- Fe2CoNiB4 [Amm2], (010) biaxial strain, ε = -0.5%: DFT (PBEsol) longest distance from B to its first shell of neighbours 2.143 Å, strain normal to the (010) plane 0.575 %
- IrB (iridium monoboride) [Cmcm], (010) biaxial strain, ε = +3%: r2SCAN meta-GGA longest distance from B to its first shell of neighbours 2.397 Å, strain normal to the (010) plane -2.326 %
- Ge2H12B2N2 [P21/c], at 1 GPa: r²SCAN+rVV10 longest distance from B to its first shell of neighbours 1.218 Å, change in volume -7.045 %
- Fe2AlB2 MAB phase: DFT (PBEsol) longest distance from B to its first shell of neighbours 1.743 Å
- TaTiMn4B2 [Amm2]: DFT (PBEsol) longest distance from B to its first shell of neighbours 2.518 Å
- Ga3B5N6Sb2 [Pm], at 5 GPa: DFT (PBEsol) longest distance from B to its first shell of neighbours 1.545 Å, change in volume -11.13 %
- B27-titanium monoboride, uniaxial strain ∥ [100]: +4.5%: r2SCAN meta-GGA longest distance from B to its first shell of neighbours 1.808 Å, mean transverse strain -0.746 %
- SbB2NAs2 [Imm2], P = 1 GPa: r²SCAN+D3(BJ) longest distance from B to its first shell of neighbours 2.044 Å, change in volume -1.234 %
- Ta3B4 [Immm], +0.75% uniaxial strain along [001]: r2SCAN meta-GGA longest distance from B to its first shell of neighbours 1.843 Å, mean transverse strain -0.172 %
- UBC (uranium borocarbide) [Cmcm]: r2SCAN meta-GGA longest distance from B to its first shell of neighbours 1.575 Å
- GaB3N4 [Imm2], P = 6 GPa: r²SCAN+D3(BJ) longest distance from B to its first shell of neighbours 1.574 Å, change in volume -10.88 %
- In4GaB2P7 [Imm2], +2% biaxial strain in the (010) plane: r2SCAN meta-GGA longest distance from B to its first shell of neighbours 2.253 Å, strain normal to the (010) plane -1.033 %